At the r2SCAN shifted to the HSE06 gap level, monoclinic Dy1 Li2 Se4 Tm1 [P2/m] shows a refractive index n at 589 nm for polarisation normal to (100) of 2.53, a refractive index along the b axis at 589 nm of 2.68 and a n (E ∥ c, λ = 589 nm) of 2.69.

According to r2SCAN+rVV10 shifted to the HSE06 gap, BaAuScTe3 [Pnma] has a computed excess of the optical onset over the energy gap of 0.23 eV, an E_onset (direct absorption, α = 10/μm) of 2.11 eV, a coefficient of direct absorption for 589 nm light of 9.8 per μm and an ideal solar cell efficiency for a 0.5 μm thick absorber with direct absorption only of 20.8 %.

According to r2SCAN, triclinic B2 Ba1 Se6 Si1 [P1] has a main component Vzz of the EFG tensor at Ba of 1.62 ×10²¹ V/m², a barium electric field gradient (EFG) asymmetry parameter of 0.20, a modulus of the barium nuclear quadrupole coupling e²Qq/h of 9.26 MHz, a highest Ba NQR frequency of 4.66 MHz, a main component Vzz of the EFG tensor at Si of -0.87 ×10²¹ V/m² and a silicon electric field gradient (EFG) asymmetry parameter of 0.75.

At the HSE06 level, monoclinic F12 K2 Sr1 V3 [C2/m] shows a largest unsigned sphere-projected magnetic moment among vanadium sites of 2.18 Bohr magnetons.